DFT results

Crystal; Space group; Case; Functional; Remark; Result
In1 O3 Y1; Pnma, No. 62; biaxially strained by +1.6% in the (010) plane, cell otherwise fixed; r²SCAN; -; "lowest Γ-point phonon frequency excluding acoustic modes (imaginary reported as negative) -34.95 cm⁻¹; mean clamped-ion dielectric constant 4.275; polarization-averaged long-wavelength refractive index 2.068"
fergusonite LuNbO4; C2/c; -; r²SCAN; -; maximum zone-centre vibrational frequency of the computational cell 812.0 cm⁻¹
β-Ti3Au; -; -; AM05; doubtful: it includes the strain energy of another functional's geometry; ΔE_f -0.39 eV per atom
Ba5 O1 S1 Sb2; P4/mmm, No. 123; -; MACE-MPA-0 (machine-learned potential); without LO-TO splitting; highest optical phonon frequency at Γ 243 cm⁻¹
K3 S1 Se3 Ta1; Cm, No. 8; -; r²SCAN; -; calculated band gap 2.76 eV
Ag2 Ge1 Hg1 S4; I-42m, No. 121; -; PBEsol; -; ΔE_f -0.24 eV per atom
Ga1 Sn3 Sr1; I4mm, No. 107; -; r²SCAN; -; ΔE_f -0.28 eV per atom
Ge1 Pd5 Pt1 Si2; Amm2, No. 38; -; MACE-MPA-0 (machine-learned potential); -; lowest Γ-point phonon frequency excluding acoustic modes (imaginary reported as negative) 33.49 cm⁻¹
MnP-type PdSi; -; -2.4% (100) biaxial strain; PBEsol; doubtful; total energy per atom referenced to zero strain 12.94 meV atom⁻¹
As2 La4 Ni4 P1 Sb1; Imm2, No. 44; -; vdW-DF2; doubtful: the cell and its end members may not have kept one structure; mixing energy relative to La2Ni2AsP and La2Ni2AsSb in the P-6m2 structure -2.458 meV atom⁻¹
NaAgHgSiSeTe3; P1; -; HSE06; doubtful; directionally averaged hole effective mass (harmonic mean) 0.729 m_e
Al2 N4 Sc1 Y1; R3m, No. 160; -; HSE06; -; calculated band gap 1.29 eV
Al1 B2 N2 P1; I-4m2, No. 119; -; PET-OMAD-S+D3(BJ) (machine-learned potential); without LO-TO splitting; highest optical phonon frequency at Γ 904 cm⁻¹
CdPt5P; P4/mmm; on the lattice of MgPt5P; r²SCAN; -; "mean distance to the closest neighbouring atom 2.510 Å; ⟨d_NN⟩ (Cd site, 12-fold coordination) 2.821 Å"
Al4 In1 N2 P3; R3m, No. 160; -; SOGGA11; -; ΔE_f -0.54 eV per atom
Mn1 Nb2 O6; C2/m, No. 12; -; MVS; -; largest atomic spin magnetic moment 4.571 Bohr magnetons
Br2 Cd2 Cl4 Cs1 K1; I4/mmm, No. 139; -; rev-vdW-DF2; -; bulk elastic modulus 32 GPa
Lu1 Na1 S1 Se1; R-3m, No. 166; -; PBEsol; -; static dielectric constant 13.6
Cu1 Nb2 Zr2; I4/mmm, No. 139; -; TASK; -; D(E) averaged from about 0.2 eV below to about 0.2 eV above E_F 0.951 states/eV per atom
L12 NbIr3; -; uniaxial strain ∥ [110]: +1%; r²SCAN; -; lowest Γ-point phonon frequency excluding acoustic modes (imaginary reported as negative) 130.1 cm⁻¹
Cs3AuBr2; I4/mmm; -; mBEEF; -; volume per atom 50.9 A^3/atom
Cu1 Pd2 Sc3; P4/mmm, No. 123; -; SG4; -; D(E) averaged from about 0.2 eV below to about 0.2 eV above E_F 0.676 states/eV per atom
Co5 Pd1; P-3m1, No. 164; -; HSE06; -; calculated band gap 0.00 eV
F8 In1 Ni2; C2/m, No. 12; -; vdW-DF-cx; not the ground state; "D(E) averaged from about 0.4 eV below to about 0.4 eV above E_F 0.733 states/eV per atom; spin polarization near the Fermi level -25.68 %; largest atomic spin magnetic moment 1.299 Bohr magnetons"
Ag2 Cs1 F3; Immm, No. 71; -; r²SCAN; -; average electron effective mass 0.47 m_e
Pb2SnS2Te; P-3m1; -; r²SCAN; -; lowest Γ-point phonon frequency excluding acoustic modes (imaginary reported as negative) -62.10 cm⁻¹
Ba2SrRuO6; R-3; -; MACE-MPA-0 (machine-learned potential); not the ground state; lowest Γ-point phonon frequency excluding acoustic modes (imaginary reported as negative) 48.04 cm⁻¹
Al1 As2 Ga2 In1 Sb2; Amm2, No. 38; -; r2SCANh; doubtful: it includes the strain energy of another functional's geometry; mixing energy relative to InGa2AlSb4 and InGa2AlAs4 in the Amm2 structure 36.08 meV atom⁻¹
TeAsI; P3m1; -; HSE06+D3; -; volume per atom 31.6 A^3/atom
LuSbO4; C2/m; -; SevenNet-l3i5 (machine-learned potential); -; bulk elastic modulus 132 GPa
Pd1 Sr1 Te1; F-43m, No. 216; -; r²SCAN; -; lowest Γ-point phonon frequency excluding acoustic modes (imaginary reported as negative) 66.84 cm⁻¹
Cu2 Mg1 Se3 Sn1 Te1; Cm, No. 8; -; N12; -; volume per atom 25.1 A^3/atom